[PBEsol] Cu-In-Sn compound Cu4In3Sn in No. 25, +2% axial strain in the [100] direction: density of states within about 0.2 eV of the Fermi level = 0.348 states/eV per atom, energy relative to the unstrained cell = 1.241 meV/atom, uniaxial stress, positive in tension = 1.087 GPa
[r2SCAN] magnesium tin oxide MgSn5O6 in No. 99: hole mass (harmonic mean over directions) = 1.214 m_e